First-principles data

Formula & Space group & System & Functional & Remark & Highest zone-center phonon [cm-1] \\
\hline
hexagonal BPt₂ & P6₃/mmc & +3.38% shear, axes [0001] and [112̄0] & PET-OMat-S (machine-learned potential) & without LO-TO splitting & 474 \\
orthorhombic Ag₂Te & Cmcm & - & DFT (PBEsol) & without LO-TO splitting & 202 \\
Nb11Os & Immm & - & DFT (PBEsol) & without LO-TO splitting & 242 \\
trigonal Al₃GaP₄ & P3m1 & using the GaAl₃As₄ cell parameters & r2SCAN meta-GGA & without LO-TO splitting & 415 \\